Calculated properties

Crystal; Symmetry; Method; Result
Ca2Si5N8; Cc; Boltzmann equation in r2SCAN; "proportion of κL due to wave-like phonon tunnelling at 300 K (Boltzmann equation, r2SCAN) 11.07 %; lattice thermal conductivity anisotropy ratio κ_max/κ_min at 300 K (BTE, r2SCAN) 1.69; lattice thermal conductivity along the least conductive direction at 300 K (r2SCAN) 4.40 W/mK; mean ratio of phonon line width to phonon frequency at 300 K (DFT-BTE, r2SCAN) 1.28 %; κl,avg (300 K, phonon BTE, r2SCAN) 6.25 W/mK"
Al4CdAs4S; R3m; Boltzmann equation in r2SCAN; "proportion of κL due to wave-like phonon tunnelling at 300 K (Boltzmann equation, r2SCAN) 0.48 %; lattice thermal conductivity anisotropy ratio κ_max/κ_min at 300 K (BTE, r2SCAN) 2.99; minimum principal component of κph(300 K) from the BTE at the r²SCAN level 8.47 W/mK; mean ratio of phonon line width to phonon frequency at 300 K (DFT-BTE, r2SCAN) 0.55 %; orientationally averaged κ_lat at 300 K from r2SCAN 19.7 W/mK"
NbP2S8; P-4n2; Boltzmann equation in r2SCAN; "proportion of κL due to wave-like phonon tunnelling at 300 K (Boltzmann equation, r2SCAN) 13.03 %; mean ratio of phonon line width to phonon frequency at 300 K (DFT-BTE, r2SCAN) 1.11 %"
fergusonite NbLaO4; C2/c; Boltzmann equation in r2SCAN; "proportion of κL due to wave-like phonon tunnelling at 300 K (Boltzmann equation, r2SCAN) 16.14 %; lattice thermal conductivity anisotropy ratio κ_max/κ_min at 300 K (BTE, r2SCAN) 1.45; minimum principal component of κph(300 K) from the BTE at the r²SCAN level 2.23 W/mK; mean ratio of phonon line width to phonon frequency at 300 K (DFT-BTE, r2SCAN) 3.34 %; orientationally averaged κ_lat at 300 K from r2SCAN 2.7 W/mK"